[harmonic transition-state theory on RPBE//rev-vdW-DF2] the reaction Rh(Me-amd)(CO)2* → Rh(CH3NC(CH3)NCH2)(CO)2* + H* on Rh(111) precovered with 5.1 C2H5 per nm², 1.57 nm² cell, Me-amd: N,N'-dimethylacetamidinate (remark: a ligand is bound by another atom than usual; may be too fast, as any rise to the separated fragments isn't counted; the reactant is unbound in this method, so this means little): log10(kf/s⁻¹) at 200 °C = -1.5, log10(kf/s⁻¹) at 300 °C = 0.9, log10(kf/s⁻¹) at 400 °C = 2.7
[harmonic transition-state theory on RPBE//rev-vdW-DF2] Cl loss from RuCl2(CO)3* to give RuCl(CO)3* and Cl* on the Al-terminated (100) facet of RuAl already carrying 14.9 Al adatoms per nm², slab area 1.07 × 10⁻¹⁴ cm² per cell (remark: it may split as it lands; the layer is metastable; a lower path, on which other bonds change too, may exist; may be too fast, as any rise to the separated fragments isn't counted): log10(kf/s⁻¹) at 200 °C = 6.1, log10(kf/s⁻¹) at 300 °C = 7.3, log10(kf/s⁻¹) at 400 °C = 8.1
[harmonic transition-state theory on RPBE//rev-vdW-DF2] reaction Ru(dmbd)(CO)3* → Ru(dmbd)(CO)2* + CO* on Ru(10-15) precovered with 5.9 CO per nm², 1.69 nm² cell, dmbd: 2,3-dimethylbutadiene (remark: no saddle, and the path may rise further; may be too fast, as any rise to the separated fragments isn't counted): log10(kf/s⁻¹) at 200 °C = 11.0, log10(kf/s⁻¹) at 300 °C = 11.3, log10(kf/s⁻¹) at 400 °C = 11.5
[harmonic transition-state theory on optB88-vdW//rev-vdW-DF2] the reaction MoO2Cl2* → MoOCl2* + O* on Mo(321) precovered with 7.2 CH3 per nm², 1.11 nm² cell (remark: the same calculation in rev-vdW-DF2 missed its lab check on clean surfaces' barriers; the layer rearranges into a higher form than its reference, and a lower one may exist; the saddle has no imaginary mode on a rigid slab; the search may have missed a lower arrangement of the layer; may be too fast, as any rise to the separated fragments isn't counted): log10(kf/s⁻¹) at 200 °C = 9.1, log10(kf/s⁻¹) at 300 °C = 9.8, log10(kf/s⁻¹) at 400 °C = 10.2